DFT results

| formula | symmetry | case | functional | remark | result |
|---|---|---|---|---|---|
| amorphous indium gallium zinc oxide with an atomic ratio of In:Ga:Zn = 1:3:6 | - | O atom (bonded to 2 Ga and 1 Zn; 2.89 Å from the defect) at an O vacancy holding one H (charge -1; as H on metal; the missing O was bonded to 2 Ga and 2 Zn; nearest metals Zn at 1.8 Å, Zn at 2.2 Å, Ga at 2.7 Å, Ga at 3.1 Å and Ga at 3.4 Å) | r²SCAN | such values missed their lab check; a learned potential made the glass; it may ionize in a larger cell; metals trap two of the electrons, and in HSE06 such forms are almost never as stable as charge +1 | ¹⁷O quadrupole coupling C_Q (eQV_zz/h) 5.10 MHz; η (EFG) 0.78 |
| a-In-Zn-O (cation ratio In:Zn = 1:1) | - | O atom (neighbours Zn at 1.94 Å (which has 3 O), Zn at 2.01 Å (4 O), In at 2.11 Å (5 O), In at 2.19 Å (6 O); 2.62 Å from the defect) at an O vacancy with one H 2.7 Å away (charge 0; as H on metal; the missing O was bonded to 2 In and 1 Zn; the metals nearest to the vacant site are In at 1.7 Å, Zn at 2.1 Å, In at 2.2 Å, In at 3.1 Å and Zn at 3.7 Å) | LAK on r2SCAN geometries | a learned potential made the glass; this form is never the stable one in HSE06 | Ns↑ − Ns↓ in the atom's PAW sphere 0.003 electrons; p contribution to the atom's net spin in its projector augmented-wave (PAW) sphere 0.040 electrons |
| h-BN | P63/mmc | B on N's site next to C on N's site, at the measured lattice, charge 0, spin 1/2, about C1 symmetry, nucleus: B with 2 N at 1.42 Å and 1 B at 1.60 Å, 1.6 Å from the atom with the most spin | HSE | in a test radical the isotropic part was over 25% off the all-electron value | boron-11 hyperfine tensor eigenvalue closest to zero 0.01 MHz; intermediate-magnitude principal value of the ¹¹B hyperfine tensor -1.97 MHz; ¹¹B hyperfine tensor eigenvalue of largest magnitude 16.6 MHz; core polarisation term of the ¹¹B isotropic HFCC -3.64 MHz |
| wurtzite GaN | P63mc | Be on Ga's site next to In on Ga's site, charge -1 | r²SCAN | - | q_Bader(N) for one atom 3.5 Å from the defect center -1.61 e; q_Bader(N) for one atom 3.6 Å from the defect center -1.61 e; average Bader charge of 4 Ga atoms 4.1 Å from the defect center 1.60 e; q_Bader(Ga) for one atom 4.7 Å from the defect center 1.60 e |
| the gas-phase protolysis AlH2(C2H5) + H2 → AlH3 + C2H6 | - | - | transition-state theory with Eckart tunneling on PBE0-D3(BJ)//ωB97X-D3(BJ) | the same calculation in ωB97M-V missed its lab check on rates | base-10 logarithm of the limiting high-pressure rate constant k∞ in cm³ molecule⁻¹ s⁻¹ at 100 °C -23.7; base-10 logarithm of the limiting high-pressure rate constant k∞ in cm³ molecule⁻¹ s⁻¹ at 200 °C -21.4; base-10 logarithm of the limiting high-pressure rate constant k∞ in cm³ molecule⁻¹ s⁻¹ at 300 °C -19.8; base-10 logarithm of the limiting high-pressure rate constant k∞ in cm³ molecule⁻¹ s⁻¹ at 400 °C -18.7 |
| layered hexagonal ZnO with Ga donors on 4.17% of the cation sublattice and compensating metal-site vacancies on 2.08% of it, flat layers imposed | - | fully relaxed, single Zn₄₅Ga₂O₄₈ SQS | LDA | not checked against measurements | energy referenced to the wurtzite polymorph 106.7 meV per formula unit |
| m-ZrO₂ | - | Cl–N complex (ClO–NO), charge +1, spin 1/2, on the O site with 3 Zr at a mean 2.09 Å and the O site with 3 Zr at a mean 2.09 Å, about C1 symmetry, nucleus: O with 4 Zr at 2.19 to 2.31 Å, 2.89 Å from the atom with the most spin | HSE | this charge is never the stable one | isotropic ¹⁷O HFCC -6.77 MHz; ¹⁷O dipolar hyperfine coupling T (A∥ = a_iso + 2T) -2.85 MHz; CQ(¹⁷O) 0.80 MHz; quadrupole asymmetry parameter 0.85; integrated spin magnetization in the atom's Voronoi volume 0.017 electrons; Ns↑ − Ns↓ in the atom's PAW sphere 0.001 electrons |
| amorphous In-Ga-Zn oxide (In:Ga:Zn = 3:2:1) | - | In atom (bonded to 6 O at 2.04 to 2.35 Å) (the higher in coupling of 2 such), defect-free, quenched sample 5 | LAK on r2SCAN geometries | such values missed their lab check, which had only other elements; a learned potential made the glass | ¹¹⁵In quadrupole coupling C_Q (eQV_zz/h) 281 MHz |